DFT results

r²SCAN run on trigonal Cd5MgS4Te2 (space group P3m1) finished: density = 4.797 g/cm³, mean distance to the nearest neighbour = 2.589 Å, lattice constant a = 4.300 Å, lattice constant c = 20.97 Å, mean distance from the Mg site to its 4 nearest neighbours = 2.528 Å
r²SCAN run on orthorhombic BrCdCs2 (space group Cmcm) finished: density = 3.618 g/cm³, mean distance to the nearest neighbour = 3.442 Å, lattice constant a = 5.289 Å, lattice constant b = 30.39 Å, lattice constant c = 5.234 Å, mean distance from Cd to its 2 nearest neighbours = 2.895 Å
HSE run on tetragonal CaHf2N4Sr (space group P4mm), +0.8% (001) biaxial strain finished: calculated band gap = 2.62 eV
GGA-PBEsol run on cubic PtSi2 (space group Fm-3m) finished: volume = 15.9 Å³ per atom
SevenNet-0 (machine-learned potential) run on monoclinic Br2Cl2CsOTa (space group C2) finished: shear modulus (Hill average) = 6.39 GPa, Young's modulus (Hill average) = 16.07 GPa, highest zone-centre vibration of the computed cell = 662.3 cm⁻¹, energy of mixing from CsTaOCl4 and CsTaOBr4 in the C2 structure = -10.32 meV/atom, Poisson's ratio (Hill average) = 0.258, longitudinal speed of sound in a polycrystal = 2.133 km/s
GGA-PBEsol run on trigonal BaLa (space group P-3m1) finished: density of states within about 0.2 eV of the Fermi level = 1.732 states/eV per atom, shear modulus (Hill average) = 7.64 GPa, Young's modulus (Hill average) = 19.65 GPa, elastic constant C11 = 28.12 GPa, elastic constant C12 = 11.74 GPa, elastic constant C13 = 6.18 GPa
SevenNet-0 (machine-learned potential) run on tetragonal zinc tantalate (space group P42/mnm) finished: lowest optical phonon at the zone centre (negative if imaginary) = 34.28 cm⁻¹
GGA-PBEsol run on monoclinic Al5InO18Y6 (space group Cm) finished: mean electronic relative permittivity = 3.943, long-wavelength refractive index (mean over directions) = 1.986
vdW-DF-cx run on trigonal strontium zinc oxide (space group P3121) finished: hole mass (harmonic mean over directions) = 2.907 m_e
AM05 run on InAl3P3Sb (space group Pmm2) finished: volume = 23.7 Å³ per atom
GGA-PBEsol run on tetragonal BaN2Ti (space group I-42d) finished: static dielectric constant = 22.4
GGA-PBEsol run on cubic Cu2LiSi (space group Fm-3m), at a pressure of 20 GPa finished: density of states within about 0.2 eV of the Fermi level = 0.198 states/eV per atom, mean Fermi velocity = 11.31 10⁵ m/s, shear modulus (Hill average) = 89.08 GPa, Young's modulus (Hill average) = 233.4 GPa, elastic constant C11 = 255.9 GPa, elastic constant C12 = 178.9 GPa
r²SCAN run on trigonal Ca2S3Y (space group P-3m1), uniaxially strained by +3% along [0001] finished: volume = 22.5 Å³ per atom
GGA-PBEsol run on tetragonal Cr3V2 (space group I4/mmm), +0.5% (110) biaxial strain finished: volume = 11.8 Å³ per atom
r²SCAN run on Al2B3N5 (space group R3m), -0.75% biaxial strain in the (0001) plane finished: energy relative to the unstrained cell = 1.852 meV/atom, mean in-plane stress, positive in tension = -5.235 GPa
HSE06+D3 run on rhombohedral CNH6F (space group R3m) finished: calculated band gap = 8.00 eV
r2SCAN+D3(BJ) run on orthorhombic As2MgSn (space group Pna21) (remark: without LO-TO splitting) finished: highest zone-center phonon = 296 cm⁻¹
r2SCAN-L run on HfTi2Au2NiAl3 (space group Amm2) finished: calculated band gap = 0.00 eV
MACE-MPA-0 (machine-learned potential) run on trigonal As4CaMg5 (space group P-3m1) finished: elastic constant C44 = 22.52 GPa, Poisson's ratio (Hill average) = 0.317, longitudinal speed of sound in a polycrystal = 4.905 km/s, transverse speed of sound in a polycrystal = 2.539 km/s, elastic Debye temperature = 298.3 K
PET-OMat-S (machine-learned potential) run on monoclinic InO4W (space group C2/m) (remark: doubtful: it relaxed to a cell whose proportions differ from the given one's by over 8%) finished: bulk modulus = 182 GPa
AM05 run on tetragonal BiTiZn (space group I4/mmm) finished: formation energy = -0.20 eV per atom
GW (G0W0@r2SCAN) run on orthorhombic Ba2MgS4Sr (space group Cmmm) finished: calculated smallest direct gap = 3.715 eV
PET-OMat-S (machine-learned potential) run on Pb3Ge5 (space group Amm2), +0.75% biaxial strain in the (010) plane (remark: doubtful: it relaxed to a cell whose proportions differ from the given one's by over 8%; without LO-TO splitting) finished: highest zone-center phonon = 240 cm⁻¹
GGA-PBEsol run on NiSe6Br2 (space group P-1) (remark: doubtful) finished: electron effective mass = 0.83 electron masses
r2SCAN+rVV10 run on trigonal F2LiMn3S4 (space group P-3m1), uniaxially strained by +1% along [11-20] finished: lattice constant a = 3.393 Å, lattice constant c = 15.80 Å, density = 3.538 g/cm³, mean distance to the nearest neighbour = 2.308 Å, shortest distance from S to its first shell of neighbours = 2.344 Å, longest distance from S to its first shell of neighbours = 2.582 Å
GGA-PBEsol run on rhombohedral Be2Cd2Te5Zn (space group R3m) (remark: without LO-TO splitting) finished: highest zone-center phonon = 475 cm⁻¹
HSE run on tetragonal potassium hydrosulfide (space group I4/m) finished: calculated band gap = 4.37 eV
HSE run on tetragonal Fe3Pt4Ru (space group I4/mmm) (remark: not the ground state) finished: volume = 14.3 Å³ per atom
AFQMC run on chalcopyrite zinc tin nitride finished: cohesive energy = 3.725 eV/atom
LAK run on monoclinic Al3Fe2Ga (space group C2) finished: calculated band gap = 0.45 eV
BEEF-vdW run on ScHfSnN (space group P-6m2) finished: density of states within about 0.2 eV of the Fermi level = 0.362 states/eV per atom
GGA-PBEsol run on La2SiO5 (space group I41/amd) finished: calculated smallest direct gap = 2.265 eV